First-principles data

Calculations on the reaction Rh(EtCp)(CO)2* + O* → Rh(cyclo[C(CHCH3)CHCHCHCH])(CO)2* + OH* on Rh(111) precovered with 7.6 O per nm² (lateral cell area: 1.57 nm²) with optB88-vdW//rev-vdW-DF2 (remark: the same calculation in rev-vdW-DF2 missed its lab check on clean surfaces' barriers; the layer has a lower arrangement that the search missed; the layer rearranges into a higher form than its reference, and a lower one may exist; the search may have missed a lower arrangement of the layer; the clean surface's cell may differ in width) yield a transition-state destabilisation relative to the clean surface, both energies referenced to the gas (positive = less stable) of 1.49 eV.
With r2SCAN+rVV10//rev-vdW-DF2, we obtain for the reaction Mo(CH2CHCH2)Cp(CO)2* → MoCp(CO)2* + CH2CHCH2* on Mo(321) precovered with 6.6 CO per nm² (lateral cell area: 1.67 nm²) (remark: the same calculation in rev-vdW-DF2 missed its lab check on clean surfaces' barriers; the barrier may be far too high, as the path may not begin at the reactant's lowest pose; the clean surface was searched harder than the layer; the saddle is mainly another motion than the bond's breaking; the clean surface's value is doubtful; it binds differently on the clean surface) a transition-state destabilisation relative to the clean surface, both energies referenced to the gas (positive = less stable) of 2.41 eV.
With r2SCAN+rVV10//rev-vdW-DF2, we obtain for the reaction Ru(dmpd)2* → Ru(dmpd)* + dmpd* on Ru(0001) precovered with 1.3 dmpd per nm² (1.59 nm² cell, dmpd: 2,4-dimethylpentadienyl) (remark: the same calculation in rev-vdW-DF2 missed its lab check on clean surfaces' barriers; the clean surface's value is doubtful; the clean surface was searched harder than the layer; the saddle is mainly another motion than the bond's breaking; it binds differently on the clean surface) a transition-state destabilisation relative to the clean surface, both energies referenced to the gas (positive = less stable) of 1.44 eV.
Calculations on the reaction Ir(C2H4)2(acac)* → Ir(C2H4)(acac)* + C2H4* on Ir(111) precovered with 7.4 Si per nm² (1.61 nm² cell, acac: acetylacetonate) with RPBE//rev-vdW-DF2 (remark: the surface itself rearranges; the clean surface's value is doubtful; it binds differently on the clean surface) yield a transition-state destabilisation relative to the clean surface, both energies referenced to the gas (positive = less stable) of -1.11 eV.